{"formula": "KNaLaAg(BO3)2", "sg": "P21/c", "case": "temperature: 300", "xc": "r2SCAN", "largest eigenvalue of κ_lat (r2SCAN, phonon BTE, T = 300 K) [W/m-K]": 0.88, "κ_L (avg., isotopically pure, 300 K, r2SCAN-BTE) [W/m-K]": 0.86, "Γ_4ph/Γ_total of heat-carrying phonons at room temperature (r2SCAN, BTE) [%]": 15.6, "phonon mean free path at 50% cumulative lattice thermal conductivity at room temperature (BTE, r2SCAN) [nm]": 6.1, "lattice contribution to the thermal conductivity along a at room temperature (Boltzmann transport, r2SCAN functional) [W/m-K]": 0.88, "κ_ph(300 K) parallel to b from the Peierls–Boltzmann equation at the r²SCAN level [W/m-K]": 0.83}
{"formula": "AuInSiTe4", "sg": "I-4", "case": "temperature: 300", "xc": "r2SCAN", "largest eigenvalue of κ_lat (r2SCAN, phonon BTE, T = 300 K) [W/m-K]": 0.97, "κ_L (avg., isotopically pure, 300 K, r2SCAN-BTE) [W/m-K]": 0.91, "Γ_4ph/Γ_total of heat-carrying phonons at room temperature (r2SCAN, BTE) [%]": 17.1, "phonon mean free path at 50% cumulative lattice thermal conductivity at room temperature (BTE, r2SCAN) [nm]": 48.5, "lattice contribution to the thermal conductivity along a at room temperature (Boltzmann transport, r2SCAN functional) [W/m-K]": 0.97, "κ_ph(300 K) parallel to b from the Peierls–Boltzmann equation at the r²SCAN level [W/m-K]": 0.97}
{"formula": "Cu₉Cd₃SnSb₃S₁₃", "sg": "R3, no. 146", "case": "temperature: 300", "xc": "r2SCAN", "largest eigenvalue of κ_lat (r2SCAN, phonon BTE, T = 300 K) [W/m-K]": 0.71, "κ_L (avg., isotopically pure, 300 K, r2SCAN-BTE) [W/m-K]": 0.65, "Γ_4ph/Γ_total of heat-carrying phonons at room temperature (r2SCAN, BTE) [%]": 18.0, "phonon mean free path at 50% cumulative lattice thermal conductivity at room temperature (BTE, r2SCAN) [nm]": 30.8, "lattice contribution to the thermal conductivity along a at room temperature (Boltzmann transport, r2SCAN functional) [W/m-K]": 0.62, "κ_ph(300 K) parallel to b from the Peierls–Boltzmann equation at the r²SCAN level [W/m-K]": 0.62}
{"formula": "CsBaBi", "sg": "Pnma, no. 62", "case": "temperature: 300", "xc": "r2SCAN", "largest eigenvalue of κ_lat (r2SCAN, phonon BTE, T = 300 K) [W/m-K]": 0.82, "κ_L (avg., isotopically pure, 300 K, r2SCAN-BTE) [W/m-K]": 0.65, "Γ_4ph/Γ_total of heat-carrying phonons at room temperature (r2SCAN, BTE) [%]": 16.1, "phonon mean free path at 50% cumulative lattice thermal conductivity at room temperature (BTE, r2SCAN) [nm]": 16.3, "lattice contribution to the thermal conductivity along a at room temperature (Boltzmann transport, r2SCAN functional) [W/m-K]": 0.49, "κ_ph(300 K) parallel to b from the Peierls–Boltzmann equation at the r²SCAN level [W/m-K]": 0.82}
{"formula": "ordered TaFe₂Ga₀.₅Al₀.₅", "sg": "P4/mmm, no. 123", "case": "temperature: 300", "xc": "r2SCAN", "largest eigenvalue of κ_lat (r2SCAN, phonon BTE, T = 300 K) [W/m-K]": 24.39, "κ_L (avg., isotopically pure, 300 K, r2SCAN-BTE) [W/m-K]": 24.98, "Γ_4ph/Γ_total of heat-carrying phonons at room temperature (r2SCAN, BTE) [%]": 1.7, "phonon mean free path at 50% cumulative lattice thermal conductivity at room temperature (BTE, r2SCAN) [nm]": 115.7, "lattice contribution to the thermal conductivity along a at room temperature (Boltzmann transport, r2SCAN functional) [W/m-K]": 24.39, "κ_ph(300 K) parallel to b from the Peierls–Boltzmann equation at the r²SCAN level [W/m-K]": 24.39}
{"formula": "Ta₂SiO₆", "sg": "P4₂/mnm, no. 136", "case": "temperature: 300, grain: 20", "xc": "r2SCAN", "largest eigenvalue of κ_lat (r2SCAN, phonon BTE, T = 300 K) [W/m-K]": 29.06, "κ_L (avg., isotopically pure, 300 K, r2SCAN-BTE) [W/m-K]": 26.31, "Γ_4ph/Γ_total of heat-carrying phonons at room temperature (r2SCAN, BTE) [%]": 2.5, "phonon mean free path at 50% cumulative lattice thermal conductivity at room temperature (BTE, r2SCAN) [nm]": 108.9, "lattice contribution to the thermal conductivity along a at room temperature (Boltzmann transport, r2SCAN functional) [W/m-K]": 24.86, "κ_ph(300 K) parallel to b from the Peierls–Boltzmann equation at the r²SCAN level [W/m-K]": 24.86}
{"formula": "Be2GeSiN4", "sg": "Pmn21", "xc": "r2SCAN", "largest eigenvalue of κ_lat (r2SCAN, phonon BTE, T = 300 K) [W/m-K]": 93.03}
{"formula": "calcium-ferrite-type CaCo₂O₄", "case": "temperature: 300", "xc": "r2SCAN+rVV10", "largest eigenvalue of κ_lat (r2SCAN, phonon BTE, T = 300 K) [W/m-K]": 53.71, "κ_L (avg., isotopically pure, 300 K, r2SCAN-BTE) [W/m-K]": 32.73, "Γ_4ph/Γ_total of heat-carrying phonons at room temperature (r2SCAN, BTE) [%]": 2.5, "phonon mean free path at 50% cumulative lattice thermal conductivity at room temperature (BTE, r2SCAN) [nm]": 63.8, "lattice contribution to the thermal conductivity along a at room temperature (Boltzmann transport, r2SCAN functional) [W/m-K]": 20.43, "κ_ph(300 K) parallel to b from the Peierls–Boltzmann equation at the r²SCAN level [W/m-K]": 53.71}
{"formula": "TaBO4", "sg": "I41/a", "case": "temperature: 300", "xc": "r2SCAN", "largest eigenvalue of κ_lat (r2SCAN, phonon BTE, T = 300 K) [W/m-K]": 24.65, "κ_L (avg., isotopically pure, 300 K, r2SCAN-BTE) [W/m-K]": 20.71, "Γ_4ph/Γ_total of heat-carrying phonons at room temperature (r2SCAN, BTE) [%]": 2.1, "phonon mean free path at 50% cumulative lattice thermal conductivity at room temperature (BTE, r2SCAN) [nm]": 71.4, "lattice contribution to the thermal conductivity along a at room temperature (Boltzmann transport, r2SCAN functional) [W/m-K]": 24.65, "κ_ph(300 K) parallel to b from the Peierls–Boltzmann equation at the r²SCAN level [W/m-K]": 24.65}
{"formula": "Be₂GeS₄", "sg": "I4̄2m, no. 121", "case": "temperature: 300", "xc": "r2SCAN+rVV10", "largest eigenvalue of κ_lat (r2SCAN, phonon BTE, T = 300 K) [W/m-K]": 29.64, "κ_L (avg., isotopically pure, 300 K, r2SCAN-BTE) [W/m-K]": 26.49, "Γ_4ph/Γ_total of heat-carrying phonons at room temperature (r2SCAN, BTE) [%]": 3.4, "phonon mean free path at 50% cumulative lattice thermal conductivity at room temperature (BTE, r2SCAN) [nm]": 135.5, "lattice contribution to the thermal conductivity along a at room temperature (Boltzmann transport, r2SCAN functional) [W/m-K]": 22.23, "κ_ph(300 K) parallel to b from the Peierls–Boltzmann equation at the r²SCAN level [W/m-K]": 22.23}
{"formula": "Na₂Cd₃SnO₆", "sg": "Fddd, no. 70", "case": "temperature: 300", "xc": "r2SCAN", "largest eigenvalue of κ_lat (r2SCAN, phonon BTE, T = 300 K) [W/m-K]": 3.33, "κ_L (avg., isotopically pure, 300 K, r2SCAN-BTE) [W/m-K]": 2.74, "Γ_4ph/Γ_total of heat-carrying phonons at room temperature (r2SCAN, BTE) [%]": 14.0, "phonon mean free path at 50% cumulative lattice thermal conductivity at room temperature (BTE, r2SCAN) [nm]": 30.3, "lattice contribution to the thermal conductivity along a at room temperature (Boltzmann transport, r2SCAN functional) [W/m-K]": 2.63, "κ_ph(300 K) parallel to b from the Peierls–Boltzmann equation at the r²SCAN level [W/m-K]": 3.33}
{"formula": "AlSiS", "sg": "R3̄m, no. 166", "case": "temperature: 300", "xc": "r2SCAN+D4", "largest eigenvalue of κ_lat (r2SCAN, phonon BTE, T = 300 K) [W/m-K]": 42.22, "κ_L (avg., isotopically pure, 300 K, r2SCAN-BTE) [W/m-K]": 29.87, "Γ_4ph/Γ_total of heat-carrying phonons at room temperature (r2SCAN, BTE) [%]": 7.2, "phonon mean free path at 50% cumulative lattice thermal conductivity at room temperature (BTE, r2SCAN) [nm]": 81.3, "lattice contribution to the thermal conductivity along a at room temperature (Boltzmann transport, r2SCAN functional) [W/m-K]": 42.22, "κ_ph(300 K) parallel to b from the Peierls–Boltzmann equation at the r²SCAN level [W/m-K]": 42.22}
{"formula": "ThAsH", "sg": "P6₃/mmc, no. 194", "case": "temperature: 300", "xc": "r2SCAN", "largest eigenvalue of κ_lat (r2SCAN, phonon BTE, T = 300 K) [W/m-K]": 22.33, "κ_L (avg., isotopically pure, 300 K, r2SCAN-BTE) [W/m-K]": 20.99, "Γ_4ph/Γ_total of heat-carrying phonons at room temperature (r2SCAN, BTE) [%]": 8.6, "phonon mean free path at 50% cumulative lattice thermal conductivity at room temperature (BTE, r2SCAN) [nm]": 70.1, "lattice contribution to the thermal conductivity along a at room temperature (Boltzmann transport, r2SCAN functional) [W/m-K]": 22.33, "κ_ph(300 K) parallel to b from the Peierls–Boltzmann equation at the r²SCAN level [W/m-K]": 22.33}
{"formula": "CdIn₃SnP₅", "sg": "C222₁, no. 20", "case": "temperature: 300", "xc": "r2SCAN+rVV10", "largest eigenvalue of κ_lat (r2SCAN, phonon BTE, T = 300 K) [W/m-K]": 26.14, "κ_L (avg., isotopically pure, 300 K, r2SCAN-BTE) [W/m-K]": 25.18, "Γ_4ph/Γ_total of heat-carrying phonons at room temperature (r2SCAN, BTE) [%]": 20.7, "phonon mean free path at 50% cumulative lattice thermal conductivity at room temperature (BTE, r2SCAN) [nm]": 388.7, "lattice contribution to the thermal conductivity along a at room temperature (Boltzmann transport, r2SCAN functional) [W/m-K]": 21.05, "κ_ph(300 K) parallel to b from the Peierls–Boltzmann equation at the r²SCAN level [W/m-K]": 25.60}
{"formula": "Mg2W3O8", "sg": "P63mc", "case": "temperature: 300", "xc": "r2SCAN", "largest eigenvalue of κ_lat (r2SCAN, phonon BTE, T = 300 K) [W/m-K]": 24.13, "κ_L (avg., isotopically pure, 300 K, r2SCAN-BTE) [W/m-K]": 20.14, "Γ_4ph/Γ_total of heat-carrying phonons at room temperature (r2SCAN, BTE) [%]": 1.9, "phonon mean free path at 50% cumulative lattice thermal conductivity at room temperature (BTE, r2SCAN) [nm]": 102.3, "lattice contribution to the thermal conductivity along a at room temperature (Boltzmann transport, r2SCAN functional) [W/m-K]": 24.13, "κ_ph(300 K) parallel to b from the Peierls–Boltzmann equation at the r²SCAN level [W/m-K]": 24.13}
{"formula": "AlAsO4", "sg": "I41md", "case": "temperature: 300, grain: 20", "xc": "r2SCAN", "largest eigenvalue of κ_lat (r2SCAN, phonon BTE, T = 300 K) [W/m-K]": 31.32, "κ_L (avg., isotopically pure, 300 K, r2SCAN-BTE) [W/m-K]": 28.07, "Γ_4ph/Γ_total of heat-carrying phonons at room temperature (r2SCAN, BTE) [%]": 2.4, "phonon mean free path at 50% cumulative lattice thermal conductivity at room temperature (BTE, r2SCAN) [nm]": 78.2, "lattice contribution to the thermal conductivity along a at room temperature (Boltzmann transport, r2SCAN functional) [W/m-K]": 26.40, "κ_ph(300 K) parallel to b from the Peierls–Boltzmann equation at the r²SCAN level [W/m-K]": 26.40}
{"formula": "ZnBeMn₂Ga₄Mo₃O₁₆", "sg": "P3m1, no. 156", "case": "temperature: 300", "xc": "r2SCAN", "remark": "without scattering by spins", "largest eigenvalue of κ_lat (r2SCAN, phonon BTE, T = 300 K) [W/m-K]": 12.05, "κ_L (avg., isotopically pure, 300 K, r2SCAN-BTE) [W/m-K]": 10.83, "lattice contribution to the thermal conductivity along a at room temperature (Boltzmann transport, r2SCAN functional) [W/m-K]": 12.05, "κ_ph(300 K) parallel to b from the Peierls–Boltzmann equation at the r²SCAN level [W/m-K]": 12.05, "lattice contribution to the c-axis thermal conductivity at room temperature from Boltzmann transport theory at the r2SCAN level [W/m-K]": 8.03}
{"formula": "Y2O3", "sg": "R-3c", "case": "temperature: 300", "xc": "r2SCAN", "largest eigenvalue of κ_lat (r2SCAN, phonon BTE, T = 300 K) [W/m-K]": 13.74, "κ_L (avg., isotopically pure, 300 K, r2SCAN-BTE) [W/m-K]": 13.36, "Γ_4ph/Γ_total of heat-carrying phonons at room temperature (r2SCAN, BTE) [%]": 3.3, "phonon mean free path at 50% cumulative lattice thermal conductivity at room temperature (BTE, r2SCAN) [nm]": 92.7, "lattice contribution to the thermal conductivity along a at room temperature (Boltzmann transport, r2SCAN functional) [W/m-K]": 13.74, "κ_ph(300 K) parallel to b from the Peierls–Boltzmann equation at the r²SCAN level [W/m-K]": 13.74, "expt.": "Y2O3 (Ia-3): thermal conductivity 14 W/(m K) (293 K)"}
{"formula": "NiPt₄S₅", "sg": "P4₂/mmc, no. 131", "case": "temperature: 300", "xc": "r2SCAN", "largest eigenvalue of κ_lat (r2SCAN, phonon BTE, T = 300 K) [W/m-K]": 46.66, "κ_L (avg., isotopically pure, 300 K, r2SCAN-BTE) [W/m-K]": 36.99, "Γ_4ph/Γ_total of heat-carrying phonons at room temperature (r2SCAN, BTE) [%]": 7.0, "phonon mean free path at 50% cumulative lattice thermal conductivity at room temperature (BTE, r2SCAN) [nm]": 133.3, "lattice contribution to the thermal conductivity along a at room temperature (Boltzmann transport, r2SCAN functional) [W/m-K]": 46.66, "κ_ph(300 K) parallel to b from the Peierls–Boltzmann equation at the r²SCAN level [W/m-K]": 46.66}
{"formula": "Mg₂AlAsN₄", "sg": "I4̄, no. 82", "case": "temperature: 300", "xc": "r2SCAN+rVV10", "largest eigenvalue of κ_lat (r2SCAN, phonon BTE, T = 300 K) [W/m-K]": 64.88, "κ_L (avg., isotopically pure, 300 K, r2SCAN-BTE) [W/m-K]": 65.30, "Γ_4ph/Γ_total of heat-carrying phonons at room temperature (r2SCAN, BTE) [%]": 1.8, "phonon mean free path at 50% cumulative lattice thermal conductivity at room temperature (BTE, r2SCAN) [nm]": 148.8, "lattice contribution to the thermal conductivity along a at room temperature (Boltzmann transport, r2SCAN functional) [W/m-K]": 61.54, "κ_ph(300 K) parallel to b from the Peierls–Boltzmann equation at the r²SCAN level [W/m-K]": 61.54}
{"formula": "K₂TaSbO₆", "sg": "P23, no. 195", "xc": "r2SCAN", "largest eigenvalue of κ_lat (r2SCAN, phonon BTE, T = 300 K) [W/m-K]": 1.38}
{"formula": "K₄BeSb₂", "sg": "R3̄m, no. 166", "case": "temperature: 300", "xc": "r2SCAN+rVV10", "largest eigenvalue of κ_lat (r2SCAN, phonon BTE, T = 300 K) [W/m-K]": 1.15, "κ_L (avg., isotopically pure, 300 K, r2SCAN-BTE) [W/m-K]": 1.15, "Γ_4ph/Γ_total of heat-carrying phonons at room temperature (r2SCAN, BTE) [%]": 14.2, "phonon mean free path at 50% cumulative lattice thermal conductivity at room temperature (BTE, r2SCAN) [nm]": 17.7, "lattice contribution to the thermal conductivity along a at room temperature (Boltzmann transport, r2SCAN functional) [W/m-K]": 1.15, "κ_ph(300 K) parallel to b from the Peierls–Boltzmann equation at the r²SCAN level [W/m-K]": 1.15}
{"formula": "CsRbBiSb", "sg": "P2₁2₁2₁, no. 19", "case": "temperature: 300", "xc": "r2SCAN+rVV10", "largest eigenvalue of κ_lat (r2SCAN, phonon BTE, T = 300 K) [W/m-K]": 0.37, "κ_L (avg., isotopically pure, 300 K, r2SCAN-BTE) [W/m-K]": 0.27, "Γ_4ph/Γ_total of heat-carrying phonons at room temperature (r2SCAN, BTE) [%]": 13.0, "phonon mean free path at 50% cumulative lattice thermal conductivity at room temperature (BTE, r2SCAN) [nm]": 9.4, "lattice contribution to the thermal conductivity along a at room temperature (Boltzmann transport, r2SCAN functional) [W/m-K]": 0.21, "κ_ph(300 K) parallel to b from the Peierls–Boltzmann equation at the r²SCAN level [W/m-K]": 0.37}
{"formula": "half-Heusler YPdBi", "sg": "F-43m", "xc": "r2SCAN", "largest eigenvalue of κ_lat (r2SCAN, phonon BTE, T = 300 K) [W/m-K]": 6.05}
{"formula": "Hf(TeO₃)₂", "sg": "P2₁/c, no. 14", "xc": "r2SCAN+rVV10", "largest eigenvalue of κ_lat (r2SCAN, phonon BTE, T = 300 K) [W/m-K]": 1.99}
{"formula": "Os₈Ga₄Sn₃Ge₆", "sg": "C2/c, no. 15", "case": "temperature: 300", "xc": "r2SCAN", "largest eigenvalue of κ_lat (r2SCAN, phonon BTE, T = 300 K) [W/m-K]": 0.94, "κ_L (avg., isotopically pure, 300 K, r2SCAN-BTE) [W/m-K]": 0.88, "Γ_4ph/Γ_total of heat-carrying phonons at room temperature (r2SCAN, BTE) [%]": 19.5, "phonon mean free path at 50% cumulative lattice thermal conductivity at room temperature (BTE, r2SCAN) [nm]": 3.4, "lattice contribution to the thermal conductivity along a at room temperature (Boltzmann transport, r2SCAN functional) [W/m-K]": 0.82, "κ_ph(300 K) parallel to b from the Peierls–Boltzmann equation at the r²SCAN level [W/m-K]": 0.94}
{"formula": "ordered CdAs₀.₅P₀.₅", "sg": "P2₁/c, no. 14", "case": "temperature: 300", "xc": "r2SCAN+rVV10", "largest eigenvalue of κ_lat (r2SCAN, phonon BTE, T = 300 K) [W/m-K]": 1.55, "κ_L (avg., isotopically pure, 300 K, r2SCAN-BTE) [W/m-K]": 1.32, "Γ_4ph/Γ_total of heat-carrying phonons at room temperature (r2SCAN, BTE) [%]": 17.9, "phonon mean free path at 50% cumulative lattice thermal conductivity at room temperature (BTE, r2SCAN) [nm]": 32.9, "lattice contribution to the thermal conductivity along a at room temperature (Boltzmann transport, r2SCAN functional) [W/m-K]": 1.09, "κ_ph(300 K) parallel to b from the Peierls–Boltzmann equation at the r²SCAN level [W/m-K]": 1.30}
{"formula": "MgIr₂Se₄", "sg": "Fd3̄m, no. 227", "case": "temperature: 300", "xc": "r2SCAN", "largest eigenvalue of κ_lat (r2SCAN, phonon BTE, T = 300 K) [W/m-K]": 18.19, "κ_L (avg., isotopically pure, 300 K, r2SCAN-BTE) [W/m-K]": 18.73, "Γ_4ph/Γ_total of heat-carrying phonons at room temperature (r2SCAN, BTE) [%]": 3.4, "phonon mean free path at 50% cumulative lattice thermal conductivity at room temperature (BTE, r2SCAN) [nm]": 177.9, "lattice contribution to the thermal conductivity along a at room temperature (Boltzmann transport, r2SCAN functional) [W/m-K]": 18.19, "κ_ph(300 K) parallel to b from the Peierls–Boltzmann equation at the r²SCAN level [W/m-K]": 18.19}
{"formula": "AlIrO₃", "sg": "P6₃/mmc, no. 194", "case": "temperature: 300", "xc": "r2SCAN", "largest eigenvalue of κ_lat (r2SCAN, phonon BTE, T = 300 K) [W/m-K]": 155.42, "κ_L (avg., isotopically pure, 300 K, r2SCAN-BTE) [W/m-K]": 118.36, "Γ_4ph/Γ_total of heat-carrying phonons at room temperature (r2SCAN, BTE) [%]": 1.7, "phonon mean free path at 50% cumulative lattice thermal conductivity at room temperature (BTE, r2SCAN) [nm]": 137.9, "lattice contribution to the thermal conductivity along a at room temperature (Boltzmann transport, r2SCAN functional) [W/m-K]": 155.42, "κ_ph(300 K) parallel to b from the Peierls–Boltzmann equation at the r²SCAN level [W/m-K]": 155.42}
{"formula": "CuPt-ordered InAs₀.₅P₀.₅", "sg": "R3m, no. 160", "case": "temperature: 300", "xc": "r2SCAN+rVV10", "largest eigenvalue of κ_lat (r2SCAN, phonon BTE, T = 300 K) [W/m-K]": 33.99, "κ_L (avg., isotopically pure, 300 K, r2SCAN-BTE) [W/m-K]": 33.39, "Γ_4ph/Γ_total of heat-carrying phonons at room temperature (r2SCAN, BTE) [%]": 31.0, "phonon mean free path at 50% cumulative lattice thermal conductivity at room temperature (BTE, r2SCAN) [nm]": 676.3, "lattice contribution to the thermal conductivity along a at room temperature (Boltzmann transport, r2SCAN functional) [W/m-K]": 32.94, "κ_ph(300 K) parallel to b from the Peierls–Boltzmann equation at the r²SCAN level [W/m-K]": 32.94}
{"formula": "BeBON", "sg": "R3m", "case": "temperature: 300", "xc": "r2SCAN", "largest eigenvalue of κ_lat (r2SCAN, phonon BTE, T = 300 K) [W/m-K]": 469.56, "κ_L (avg., isotopically pure, 300 K, r2SCAN-BTE) [W/m-K]": 463.39, "Γ_4ph/Γ_total of heat-carrying phonons at room temperature (r2SCAN, BTE) [%]": 3.6, "phonon mean free path at 50% cumulative lattice thermal conductivity at room temperature (BTE, r2SCAN) [nm]": 145.1, "lattice contribution to the thermal conductivity along a at room temperature (Boltzmann transport, r2SCAN functional) [W/m-K]": 469.56, "κ_ph(300 K) parallel to b from the Peierls–Boltzmann equation at the r²SCAN level [W/m-K]": 469.56}
{"formula": "Be₄SeO₇", "sg": "P6₃mc, no. 186", "case": "temperature: 300", "xc": "r2SCAN", "largest eigenvalue of κ_lat (r2SCAN, phonon BTE, T = 300 K) [W/m-K]": 51.80, "κ_L (avg., isotopically pure, 300 K, r2SCAN-BTE) [W/m-K]": 50.78, "Γ_4ph/Γ_total of heat-carrying phonons at room temperature (r2SCAN, BTE) [%]": 2.7, "phonon mean free path at 50% cumulative lattice thermal conductivity at room temperature (BTE, r2SCAN) [nm]": 170.0, "lattice contribution to the thermal conductivity along a at room temperature (Boltzmann transport, r2SCAN functional) [W/m-K]": 51.80, "κ_ph(300 K) parallel to b from the Peierls–Boltzmann equation at the r²SCAN level [W/m-K]": 51.80}